When a surface O atom (bonded to 2 Hf, and to Hf of the adsorbate; 0.1 Å above the adsorbate-free surface's top heavy atom) beside intact adsorbed HfCp(NMe2)3 on pristine (-111) facet of m-HfO2 (θ = 0.76 nm⁻²) is calculated with r²SCAN on r²SCAN+rVV10 geometries, the Bader charge of O (ground state) is -1.31 e and the Bader charge of O (with the core hole, counting its charge) is -0.80 e.

We ran r2SCAN meta-GGA on S_O in α-quartz SiO2 (space group No. 154) (charge 0, atom: O with 2 Si at 1.61 to 1.63 Å, 3.1 Å from the defect) and found that its Bader charge of O (ground state) is -1.61 e and its change in the Bader charge of O (from the perfect crystal) is 0.01 e.

When the O_i-H_i associate in corundum (Al2O3) (charge -1, atom: O with 4 Al at 1.82 to 1.99 Å and 3 O at 2.08 to 2.23 Å, part of the defect) is calculated with r2SCAN meta-GGA, the Bader charge of O (ground state) is -1.65 e and the change in the Bader charge of O (from the perfect crystal) is 0.02 e.